DFT results

one W atom on free-standing monolayer 1T-TiS2 with two S vacancies, one in each face and as close as they can be
functional: rev-vdW-DF2 on r2SCAN+rVV10 geometries
remark: the same calculation in r2SCAN+rVV10 missed its lab check; the empty opening is metastable
ETS (through-sheet penetration, free atom = 0): -4.80 eV
transition-state energy of through-layer migration, adatom on the pristine layer as reference: 1.32 eV

gas-phase ion-pair formation e⁻ + tBuOH → (CH3)2COH⁺ + CH3⁻ + e⁻, parent molecule: tert-butanol
functional: ωB97M-V//ωB97X-D3(BJ)
remark: not checked against measurements
thermochemical reaction threshold ΔE(0 K): 9.60 eV

anatase titanium(IV) oxide, Mn substituting for Ti (MnTi), charge-state-specific ground-state geometry
functional: DD-r2SCAN
remark: not checked against measurements
Ω_rel at q = 0: -4.0 Å3

orthorhombic disilicon dinitride oxide [Cmc21], Zn substituting for Si (ZnSi), N↑ − N↓ equivalent to 1 μB at q = -1 and 0 μB at q = -2
functional: HISS + one-dimensional multiphonon theory with HSE06 coupling
remark: from an extrapolated curve; other routes probably dominate; such values missed their lab check badly, and real capture can be far faster
direct multiphonon hole capture cross-section at 300 K, charge state -2: 6.1e-16 cm²

gas-phase dissociative electron attachment e⁻ + Zn(tBu) → Zn + tBu⁻
functional: ωB97M-V//ωB97X-D3(BJ)
remark: not checked against measurements
thermochemical reaction threshold ΔE(0 K): 0.34 eV

indium monoarsenide, Ga substituting for In (GaIn), neutral defects at 1e20 cm⁻³
functional: r2SCAN + T-matrix and Boltzmann transport
remark: this method missed its lab check; the host's gap nearly or wholly closes in this functional
mean phonon-defect scattering rate τ⁻¹ at 0.5 THz from the force-constant perturbation VK alone: 0.012 ns⁻¹
mean phonon-defect scattering rate τ⁻¹ at 1 THz from the force-constant perturbation VK alone: 0.42 ns⁻¹
mean phonon-defect scattering rate τ⁻¹ at 1.5 THz from the force-constant perturbation VK alone: 8.7 ns⁻¹
mean phonon-defect scattering rate τ⁻¹ at 2 THz from the force-constant perturbation VK alone: 15 ns⁻¹

the gas-phase dissociation SnEtCl3 → SnEtCl2 + Cl
functional: B2GP-PLYP-D3(BJ)//ωB97X-D3(BJ)
remark: not checked against measurements
bond dissociation energy D_0: 3.69 eV

a-GaZnO (Ga:Zn = 1:5), Ga atom (neighbours O at 1.81, 1.84, 1.86 and 1.89 Å; nearest metal Zn at 2.83 Å; 3.3 Å from the defect) at interstitial H (charge 0; as H on metal; nearest metals Zn at 1.6 Å, Zn at 1.7 Å, Zn at 2.6 Å, Zn at 2.7 Å and Ga at 3.3 Å)
functional: HSE06 on r2SCAN geometries
remark: a learned potential made the glass; the structure isn't a minimum in HSE06; this method's Ga and In couplings were 30 to 70% too small in two measured radicals; the isotropic part lacks core polarization; this form is never the stable one in HSE06
⁶⁹Ga isotropic hyperfine coupling constant: -21.8 MHz
principal value of A(⁶⁹Ga) with the smallest magnitude: -20.7 MHz
principal ⁶⁹Ga hyperfine coupling constant of intermediate magnitude: -22.2 MHz
principal value of A(⁶⁹Ga) with the largest magnitude: -22.6 MHz

CO adsorbed on Ru(0001) precovered with 7.9 CO per nm², 1.02 nm² cell
functional: r2SCAN+rVV10//rev-vdW-DF2
remark: the same calculation in rev-vdW-DF2 missed its lab check on clean surfaces
chemisorption or physisorption energy (negative if bound): -1.89 eV
adsorption energy difference from the bare surface (positive if weaker): 0.33 eV

reduced-density amorphous InGaZnO4 (ρ = 5.24 g cm⁻³), O atom (bonded to 2 In and 2 Zn at 1.91 to 2.22 Å), non-defective cell, melt-quench realization 4
functional: LAK on r2SCAN geometries
remark: such values missed their lab check; a learned potential made the glass
¹⁷O quadrupole coupling C_Q (eQV_zz/h): 2.45 MHz

monoclinic hafnium dioxide, As substituting for Hf (AsHf), N↑ − N↓ equivalent to 0 μB at q = -3 and 1 μB at q = -4
functional: DD-r2SCAN
remark: one charge is never the lowest (negative U); the same atoms are lower as another defect; it has rearranged away from the named sites
configuration coordinate displacement ΔQ for the -3/-4 transition: 11.95 amu^½ Å
max. atomic displacement, -3/-4: 1.32 Å

β-trisilicon tetranitride, P-C pair (PSi–CN), charge +1, spin 1/2, on the N site with 3 Si at a mean 1.73 Å, about Cs symmetry, nucleus: P with 3 N at 1.66 Å and 1 C at 1.74 Å, part of the defect, 1.74 Å from the atom with the most spin
functional: DD-PBE0 on HSE06 geometries
remark: the isotropic part lacks core polarization
isotropic ³¹P hyperfine coupling constant: -91.3 MHz
³¹P anisotropic hyperfine coupling constant b (A∥ = a + 2b): 4.78 MHz

C2H3N3 binding to [Zn(C2H3N3)(H2O)5]²⁺ in water (giving [Zn(C2H3N3)2(H2O)4]²⁺ + H2O), ligand, in any protonation state: 1,2,4-triazole
functional: r2SCAN-D4/SMD//B3LYP-D4 with 12 explicit outer waters
remark: the same calculation in ωB97M-V/SMD missed its lab check; the method's mean absolute error on like measurements is 1.9 log units
log K for binding at 25 °C: 0.8

a-In-Ga-Zn-O (In:Ga:Zn = 1:3:6) containing an H_i defect, sample #6, 154 atoms
functional: DD-PBE0
remark: a learned potential made the glass; the activation energy is too high, to judge by measurements
long-range migration barrier from the lowest-energy site, charge state +1: 1.15 eV

gaseous TiCl2(NH2), name: amidodichlorotitanium
functional: ωB97M-V without VV10//ωB97X-D3(BJ)
remark: not checked against measurements
isotropic static electronic polarizability: 10.9 Å3

gaseous TaEtCl3⁺, singlet, rearranged, cation of: trichloro(ethyl)tantalum
functional: ωB97X-D3(BJ)
Hirshfeld atomic charge of Ta: 0.75 e
minimum Hirshfeld charge on a single Cl atom: 0.02 e
maximum Cl partial atomic charge (Hirshfeld): 0.03 e

H2S adsorbed on bare W(110), coverage 0.88 per nm², intact
functional: r2SCAN+rVV10
remark: this method missed its lab check; at best metastable, as a reacted form is lower in r2SCAN+rVV10
E_slab+ads − E_slab − E_ads,free: -1.41 eV

Rh(C2H4)F5* fragmentation step giving RhF5* + C2H4* on an Rh(111) slab
functional: r2SCAN+rVV10//rev-vdW-DF2
remark: this method puts whole depositions too far uphill; the slab's lower magnetic state isn't used
reaction energy for separately adsorbed reactants and products: -0.69 eV

Pd [Fm-3m], intrinsic stacking fault on (111)
functional: r2SCAN
remark: rough
expansion normal to the fault plane: 0.04 Å

aqueous conversion of [TeCl(OH)3(H2O)2] (distorted octahedral, singlet) to [TeCl(OH)3] (seesaw, singlet), stoichiometry completed with H₂O(l)
functional: PBE0-D3(BJ)/SMD//B3LYP-D4 with no outer waters
remark: not checked against measurements
ΔG°(25 °C): -18.3 kJ mol⁻¹

surface reaction NH3_ads + I_ads → NH2_ads + HI_ads on Si-terminated TaSi2(10-12)
functional: r2SCAN+rVV10//rev-vdW-DF2
remark: not checked against measurements; the surface itself rearranges
reaction energy for separately adsorbed reactants and products: 1.01 eV

clean, distorted cubic TaN(100) surface, Si atom (in Cl2HSi; bonded to H and 2 Cl, and to Ta of the surface) of reacted SiHCl3 (split into Cl2HSi (on Ta) and Cl (on Ta)), θ = 0.65 nm⁻²
functional: PBEsol ΔSCF on r2SCAN+rVV10 geometries
remark: not checked against measurements; the thin slab distorts; the surface is metastable, as it has a lower form; the slab is probably too thin, so it may be 0.4 eV off; other products may be lower
Si 2p3/2 binding energy shift vs. gaseous SiHCl3 (reference Si bonded to H and 3 Cl) after adding the work function of the surface without the adsorbate: -4.50 eV

amorphous Ga-Zn oxide (Ga:Zn = 1:1), O atom (bonded to 2 Ga and 1 Zn; 3.11 Å from the defect) at interstitial H (charge -1; as H on metal; nearest metals Ga at 1.6 Å, Zn at 2.4 Å, Ga at 3.0 Å, Ga at 3.2 Å and Zn at 3.3 Å)
functional: r2SCAN
remark: such values missed their lab check; a learned potential made the glass; usually not the lowest form at this charge
¹⁷O quadrupole coupling C_Q (eQV_zz/h): 5.68 MHz
ηQ: 0.45

diamond (carbon), Co diffusing interstitially, path: the lowest for long-range travel, charge +1
functional: HSE06
remark: a rival form or path lies close; the same calculation in r2SCAN missed its lab check
lowest principal component of the activation elastic dipole tensor, transition state minus the orientation average of the ground state (positive if the crystal expands): -15.2 eV
ΔP2 (ΔP1 ≤ ΔP2 ≤ ΔP3), principal values of the saddle-point elastic dipole minus the orientation-averaged ground-state dipole, positive = expansive: 14.2 eV
largest principal value of the saddle-point elastic dipole tensor relative to the orientationally averaged ground-state dipole tensor (positive for lattice expansion): 16.3 eV

aqueous cleavage of the Si-H bond of Si-H on the dimer of a nine-atom cage cut from Si(100) and capped with H (a cluster model of silicon) by water, in neat water with 3 additional explicit waters, associative route
functional: r2SCAN-D4/SMD//B3LYP-D4
remark: this method missed its lab check; the change with temperature is unreliable
common logarithm of the transition-state theory (TST) rate per bond per second in pure water at 80 °C: -5.6
common logarithm of the transition-state theory (TST) rate per bond per second in pure water at 160 °C: -3.8

amorphous Ga2O3, O atom (neighbours Ga at 1.84 Å (which has 4 O), Ga at 1.86 Å (4 O), Ga at 2.03 Å (5 O)), defect-free, quenched sample 1, 1 eV broadening, energy scale calibrated to ZnO's measured peak
functional: r2SCAN with a full core hole
remark: not checked against measurements; a learned potential made the glass
absolute height of the 1st of 3 peaks in the oxygen K-edge absorption spectrum: 1.13 Mb
O K-edge XAS intensity at the top of peak 2 of 3 (as a cross section): 0.78 Mb
O K-edge NEXAFS cross section at the 3rd of 3 maxima: 0.46 Mb

monoclinic zirconium oxide, Li substituting for Zr (LiZr), N↑ − N↓ equivalent to 1 μB at q = -2 and 0 μB at q = -3
functional: HISS
remark: one charge is never the lowest (negative U); such values missed their lab check
luminescence band width at 0 K for capture of an electron by the defect with charge -2: 0.66 eV

Si2H6* → SiH3SiH2* + H* on Mo(110) precovered with 5.3 Cl/nm², cell cross-section 1.12 nm^2
functional: harmonic transition-state theory on RPBE//rev-vdW-DF2
remark: the layer rearranges into a higher form than its reference, and a lower one may exist; an adsorbate has partly split; an adsorbed state may be short-lived
base-10 logarithm of the per-site reverse rate constant in s⁻¹ at 300 °C and unit coverages: 13.1

solid Y(diglyme)(hfac)3, molecular crystal, space group Pna21, 4 formula units per primitive cell, hypothetical packing copied from the Tb analogue
functional: PBE0-D4//rev-vdW-DF2
remark: the same calculation in rev-vdW-DF2 missed its lab check on differences between like compounds
magnitude of the static lattice energy (vibrations neglected): 123.8 kJ mol⁻¹
Δ_subH at 298 K (approximated by static Δ_subE − 2RT): 118.8 kJ mol⁻¹
D4 dispersion contribution to the static sublimation energy: 124.4 kJ mol⁻¹

gaseous B(CH2tBu)Cl2⁺, doublet, cation of: dichloro(neopentyl)borane
functional: ωB97X-D3(BJ)
zero-point energy: 4.215 eV

heavily antimony-doped SiGe (F-43m, 1.5×10²¹ dopant atoms/cm³ on 6.25% of the germanium sites), ordered-alloy model without spin-orbit coupling, periodic arrangement of neutral dopant atoms, undoped bulk r2SCAN cell dimensions
functional: LAK on r2SCAN geometries
remark: not checked against measurements
CBM-referenced L-valley energy of the dopant-free host: 0.450 eV
dopant-induced change in the L-valley offset from the conduction band edge: 0.014 eV

bixbyite indium sesquioxide [Ia-3], C substituting for O (CO)
functional: HSE06
remark: a charge may not be stable; the host's gap may be too narrow
(4+/3+) charge transition level above the VBM: 2.36 eV
(4+/3+) charge transition level below the CBM: 0.24 eV
(3+/2+) charge transition level above the VBM: 2.37 eV
(3+/2+) charge transition level below the CBM: 0.23 eV